r²SCAN run on N at the Σ3(111)[11̄0] coherent twin boundary in fcc Cu, interstitially segregated, 3.01 solute atoms per square nanometre finished: nearest-neighbor N-Cu distance (shortest) = 1.91 angstrom, N solute Bader net charge = -1.25 e, change in grain boundary normal expansion with respect to the clean boundary = 0.18 angstrom